DFT results

At the r²SCAN on r²SCAN+rVV10 geometries level, a Mo atom (in a molecule with no bond to the surface; bonded to 6 C) of intact adsorbed Mo(CO)6 on a-HfO$_{2}$ (6.7 OH/nm²) (coverage = 0.84/nm2) (remark: one small patch, and a learned potential made the glass) shows a Bader charge of Mo (ground state) of 1.40 e, a Bader charge of Mo (with the core hole, counting its charge) of 1.12 e and an adsorbate's gain of Bader electrons with the core hole (which overstates the charge transfer) of 0.05.

According to r²SCAN on r²SCAN+rVV10 geometries, a surface Mo atom (bonded to H and 10 Mo, and to Si of the adsorbate; level with the adsorbate-free surface's top heavy atom; one of 2 alike) beside reacted SiH3Cl (split into SiH2 (on Mo), H (on Mo) and Cl (on Mo)) on clean Mo(110) (coverage = 0.89/nm2) (remark: other products may be lower) has a Bader charge of Mo (ground state) of 0.14 e, a Bader charge of Mo (with the core hole, counting its charge) of -0.35 e and a range of the initial-state Mo 3d5/2 shifts over the like atoms (highest less lowest) of 0.31 eV.